hexagonal BaSr₂Cl₆ [P6̄, #174], biaxially strained by -1.5% in the (0001) plane
functional: BLYP
remark: doubtful
hole mass (harmonic mean over directions): 1.354 m_e